We ran transition-state theory on r2SCAN+rVV10 on the reaction [C4H10O3Si]H* + MoCl5 → [C4H10O3Si]MoCl4* + HCl at a full inhibitor layer of butyltrihydroxysilane (bound by Si(nBu)(OH)3 + NH2* → SiC4H11O3* + NH3; 3.4 per nm²) on amorphous Si3N4, surface groups: 4.3 NH2/nm² + 4.3 NH/nm² (10 Pa gas pressure, 1.16 nm² cell) (remark: not checked against measurements; from a constrained structure, not a true saddle; its edge-sharing tetrahedra may be unusually reactive; its electronic state is in doubt; one patch of a glass that a learned potential made; the slab has a lower form; with estimated vibrations) and found that its Arrhenius activation energy of the reaction from the adsorbed state (400 °C) is 0.77 eV, its log10 of the prefactor of the reaction from the adsorbed state in s⁻¹ (400 °C) is 10.7 and its log10 of the rate constant of the reaction from the adsorbed state in s⁻¹ (400 °C) is 4.9.

When the reaction [C8H17O3P]H* + HfCp(NMe2)3 → [C8H17O3P]Hf(C5H5)(NMe2)2* + HNMe2 (HfCp(NMe2)3 = (cyclopentadienyl)tris(dimethylamido)hafnium) at a full inhibitor layer of octylphosphonic acid (bound by OctPO3H2 + OH* → PC8H18O3* + H2O; 4.1 per nm²) on a-SiO2 (4.1 OH/nm²) (simulation cell cross-section 1.45 nm²) is calculated with rev-vdW-DF2//r2SCAN+rVV10 (remark: not checked against measurements; from a constrained structure, not a true saddle; one patch of a glass that a learned potential made; the slab has a lower form), the transition-state energy (relative to the separated reactants) is 4.40 eV and the activation barrier (from the adsorbed state) is 5.03 eV.

When H2 adsorbed on TiN(111), with a full layer of O in the places of the next N, and H on one O in three, carrying the product of Ru(chd)(CO)3 → Ru(chd)(CO)2* + CO (simulation cell cross-section 0.93 nm²) is calculated with transition-state theory on optB88-vdW//r2SCAN+rVV10 (remark: not checked against measurements), the Arrhenius activation energy of molecular desorption (250 °C) is 0.05 eV, the log10 of the rate constant of molecular desorption in s⁻¹ (150 °C) is 12.3, the log10 of the rate constant of molecular desorption in s⁻¹ (250 °C) is 12.4, the log10 of the rate constant of molecular desorption in s⁻¹ (350 °C) is 12.5 and the log10 of the rate constant of molecular desorption in s⁻¹ (450 °C) is 12.5.

When the reaction [C6H5O3P]H* + Ru(EtCp)2 → [C6H5O3P]Ru(EtCp)* + EtCpH (Ru(EtCp)2 = bis(ethylcyclopentadienyl)ruthenium) at a full inhibitor layer of phenylphosphonic acid (bound by PhPO3H2 → PC6H6O3* + ½ H2; 1.9 per nm²) on bare Ru(0001) (1.57 nm² cell, gas at 10 Pa) is calculated with transition-state theory on r2SCAN+rVV10 (remark: not checked against measurements; with estimated vibrations), the Arrhenius activation energy of desorption of the gaseous product (250 °C) is 2.13 eV, the log10 of the prefactor of desorption of the gaseous product in s⁻¹ (250 °C) is 18.7 and the log10 of the rate constant of desorption of the gaseous product in s⁻¹ (250 °C) is -1.8.

We ran r2SCAN+rVV10 on H2 adsorbed on a full inhibitor layer of N,N-dimethylaniline (bound by PhNMe2 → C8H10N* + ½ H2; 2.0 per nm²) on bare molybdenum(110) (simulation cell cross-section 1.54 nm²) and found that its change in the cell's dipole moment on adsorption (positive if its positive end points outward) is 0.01 e Å, its change in work function on adsorption is 0.00 eV, its zero-point correction to the adsorption energy is 0.04 eV and its harmonic entropy of adsorption (250 °C, 1 bar) is -62 J/(mol K).

When the reaction [C4H9S]* + MoO2Cl2 → Cl* + [C4H9S]MoO2Cl at a full inhibitor layer of butanethiol (bound by BuSH + NH2* → C4H9S* + NH3; 3.4 per nm²) on Si(100)-(2×1):NH2,H (one pair per dimer, NH2 confined to one side of the dimer row) (simulation cell cross-section 1.18 nm²) is calculated with HSE06-D3(BJ)//r2SCAN+rVV10 (remark: not checked against measurements; an unconfirmed saddle), the transition-state energy (relative to the separated reactants) is 0.64 eV and the activation barrier (from the adsorbed state) is 1.15 eV.

When the reaction Ru(PhEt)(Et-chd) → RuC8H12* + C8H10* (Ru(PhEt)(Et-chd) = (1-ethyl-1,4-cyclohexadiene)(ethylbenzene)ruthenium) on bare copper(111) (10 Pa gas pressure, 1.48 nm² cell) is calculated with transition-state theory on r2SCAN+rVV10 (remark: this method missed its lab check on sticking probabilities; a by-product's leaving isn't counted; a structure isn't fully relaxed; an approximate top, which may be no true saddle; the product can fall back, so it assumes a further step that takes 1 s; with estimated vibrations), the log10 of the net rate per site in s⁻¹, ignoring competing reactions (150 °C) is 2.7, the log10 of the net rate per site in s⁻¹, ignoring competing reactions (250 °C) is 2.9, the log10 of the net rate per site in s⁻¹, ignoring competing reactions (350 °C) is 1.0 and the log10 of the net rate per site in s⁻¹, ignoring competing reactions (450 °C) is -0.8.

We ran r2SCAN+rVV10 on the reaction [C6H7N]* + HfCl4 → [C6H7N]·HfCl4 at a full inhibitor layer of aniline (bound by aniline → aniline*; 3.3 per nm²), less one molecule per cell, on amorphous HfO2 bearing 6.7 fluorine atoms per square nanometer (simulation cell cross-section 1.19 nm²) (remark: one patch of a glass that a learned potential made; the slab has a lower form) and found that its reacting Hf-N distance at the transition state (shorter of two) is 2.92 Å and its reacting Hf-N distance at the transition state (longer of two) is 3.29 Å.